Computed values

## Pb2PdCl6 (P21/c)
r2SCAN+rVV10 shifted to the HSE06 gap results
onset of direct absorption at 1 per μm: 2.98 eV
theoretical onset above band gap: 0.11 eV
onset of direct absorption at 10 per μm: 2.99 eV
direct absorption at 589 nm: 0.00 per μm
efficiency of an ideal solar cell 0.5 μm thick by direct absorption: 4.6 %

## Lu2Co(SO4)2(TeO3)2 (P-1)
r2SCAN+U shifted to the HSE06 gap results
onset of direct absorption at 1 per μm: 5.18 eV
theoretical onset above band gap: 0.59 eV
onset of direct absorption at 10 per μm: 5.87 eV
direct absorption at 589 nm: 0.00 per μm
efficiency of an ideal solar cell 0.5 μm thick by direct absorption: 0.0 %

## FeGa2SeS3 (P1)
r2SCAN shifted to the HSE06 gap results
onset of direct absorption at 1 per μm: 3.02 eV
theoretical onset above band gap: 0.23 eV
onset of direct absorption at 10 per μm: 4.33 eV
direct absorption at 589 nm: 0.00 per μm
efficiency of an ideal solar cell 0.5 μm thick by direct absorption: 3.6 %

## TlHgICl2 (P21/m)
r2SCAN+rVV10 shifted to the HSE06 gap results
onset of direct absorption at 1 per μm: 3.56 eV
theoretical onset above band gap: 0.17 eV
onset of direct absorption at 10 per μm: 3.89 eV
direct absorption at 589 nm: 0.00 per μm
efficiency of an ideal solar cell 0.5 μm thick by direct absorption: 1.0 %

## Mg2SnBr6 (P-31m)
r2SCAN+rVV10 shifted to the HSE06 gap results
onset of direct absorption at 1 per μm: 3.70 eV
theoretical onset above band gap: 0.09 eV
onset of direct absorption at 10 per μm: 4.30 eV
direct absorption at 589 nm: 0.00 per μm
efficiency of an ideal solar cell 0.5 μm thick by direct absorption: 0.6 %

## C2H7N4O5PZn (P21/c)
r2SCAN+rVV10 shifted to the HSE06 gap results
onset of direct absorption at 1 per μm: 6.20 eV
theoretical onset above band gap: 0.01 eV
onset of direct absorption at 10 per μm: 6.47 eV
direct absorption at 589 nm: 0.00 per μm
efficiency of an ideal solar cell 0.5 μm thick by direct absorption: 0.0 %

## C10H10CdCl4N2 (C2/c)
r2SCAN+rVV10 shifted to the HSE06 gap results
onset of direct absorption at 1 per μm: 2.99 eV
theoretical onset above band gap: 0.06 eV
onset of direct absorption at 10 per μm: 3.23 eV
direct absorption at 589 nm: 0.00 per μm
efficiency of an ideal solar cell 0.5 μm thick by direct absorption: 4.5 %

## Rb2CeBr2Cl4 (I4/mmm)
r2SCAN+rVV10 shifted to the HSE06 gap results
onset of direct absorption at 1 per μm: 3.14 eV
theoretical onset above band gap: 0.23 eV
onset of direct absorption at 10 per μm: 3.44 eV
direct absorption at 589 nm: 0.00 per μm
efficiency of an ideal solar cell 0.5 μm thick by direct absorption: 2.9 %